First-principles data

Formula  Symmetry  Theory  Remark  Highest optical phonon frequency at Γ [cm⁻¹]
Sr2CdBi2  Cmc21  PET-MAD-S 1.6 (machine-learned potential)  without LO-TO splitting  150